DFT results

Ta3In (P4/mmm), (100) in-plane biaxial strain of +2.4%
functional: r2SCAN
volume: 19.2 Å³ per atom

SrBaF4 (R-3m)
functional: r2SCAN
formation energy: -4.22 eV atom⁻¹

BaInSnH (P3m1)
functional: r2SCAN
CBM effective mass: 0.05 m0

CaMgZnAl (F-43m), under 4.5 GPa
functional: WC
electronic DOS in a window of about ±0.2 eV centered on the Fermi energy: 0.292 states/eV per atom
average electron speed at the Fermi level: 9.300 10⁵ m/s